Computed values

formula & space group & functional & result \\
\hline
rhombohedral Ga$_7$P$_3$AsSb$_3$ & R3m, rhombohedral & DFT-r2SCAN & density 5.011 g/cm3; average distance from each atom to its closest neighbor 2.449 angstrom; lattice parameter a 4.087 angstrom; lattice parameter c 70.17 angstrom; average distance from the Ga site to its 4 nearest neighbors 2.507 angstrom \\
trigonal W$_3$MoS$_4$Te$_4$ & P3m1, trigonal & r2SCAN+D3(BJ) & cell volume per atom 21.4 Å^3/atom \\